Simulation summary

Within transition-state theory on HSE06-D3(BJ)//r2SCAN+rVV10, the reaction O-H* + PH3 → O-PH2* + H2 on amorphous Al2O3 with 7.2×10¹⁴ OH/cm² (10 Pa gas pressure, 1.11 nm² cell) (remark: not checked against measurements; one patch of a glass that a learned potential made; other bonds change too; the slab has a lower form) is found to have a log10 of the rate coefficient for desorption of the gaseous product in s⁻¹ at 250 °C of 12.6.

A Zn atom (bonded to 4 O at 1.94 to 2.01 Å) in amorphous multicomponent oxide with In, Ga and Zn cations in a mole ratio of 1:3:2 (undefected host, quenched structure no. 4) was studied in HSE06 on r2SCAN geometries (remark: such values missed their lab check; a learned potential made the glass), where its zinc-67 quadrupolar coupling C_Q equals -12.7 MHz.

gaseous Mg(SiH3)Cl (name: chloro(silyl)magnesium) was studied in ωB97X-D3(BJ), where its Mg–Si distance equals 2.536 Å, its Mg–Cl distance equals 2.187 Å and its angle Cl-Mg-Si equals 180 °.

Within HSE06 on r2SCAN+rVV10 geometries, centrosymmetric orthorhombic (Pbcn) HfO2 with Be dopants on 6.25% of the metal sites and dopant-compensating vacancies on 3.12% of the O sites (0 GPa, Hf30Be2O62 quasirandom supercell, single configuration) (remark: not checked against measurements) is found to have a calculated VBM–CBM gap (counting any defect levels) of 5.83 eV.